DFT results

* tetragonal Ba-Mg-Au-Ga compound BaMgAu2Ga in I-4m2, no. 119: HSE06 hybrid DFT ΔHf -0.59 eV/atom